Calculated properties

We ran r2SCAN+rVV10 on orthorhombic ordered SnS0.5Se0.5 (Pmm2) (-1% [010] uniaxial strain) and found that its volume is 26 A^3/atom. When hexagonal BiGaRu3Y (P-6m2) is calculated with DFT (PBEsol), the volume is 18 A^3/atom.